Calculated properties

Compound  Space group  System  Theory  Remark  Result  experiment
L12 AuCu3(111) surface  -  6.4 Å thick  DFT-PBEsol  doubtful: the k-mesh, or the interpolation on it, may be too coarse  WF 5.0 eV  -
cubic Co  Fm-3m, no. 225  substitutional silver atom, substitution level 1/27  PET-OMat-S (machine-learned potential)  -  substitution energy 1.4 eV  -
rhombohedral AgCl  R-3m, no. 166  cadmium atom occupying a silver lattice site, 1-in-16 doping, with -3% equibiaxial strain parallel to (111)  DFT-PBE  -  calculated largest energy gap near the Fermi level 0.754 eV; calculated highest occupied to lowest unoccupied eigenvalue gap 0.000 eV  undoped AgCl (rock salt, Fm-3m): band gap = 3.25 eV (indirect)
rhombohedral BiSbTe3  R-3m, no. 166  2D sheet, thickness 1 layer  PBE+D3(BJ)  -  energy of cleavage 0.5 J/m2  -
trigonal AgScGe  P31m, no. 157  neutral silver on the germanium site (next to 3 Ag and 6 Sc), 27-atom supercell  DFT-r2SCAN  -  mean outward NN displacement Δr around the defect 0.036 angstrom; maximum atomic displacement in the host lattice 0.083 angstrom  -
In5P2As2Sb  I-4m2  (100) surface, 6.5 Å film  DFT-PBE  doubtful: it includes the strain energy of another functional's geometry  surface energy 0.5 J/m2  -
orthorhombic Mo2WSi6(001) surface  C222, no. 21  19.7 Å thick  DFT-PBEsol  -  WF 4.2 eV  -
rhombohedral ordered Hg0.5Zn0.5Te(11-20) surface  R3m, no. 160  6.6 Å thick  DFT (LDA)  -  ionization potential (IP) 5.2 eV  -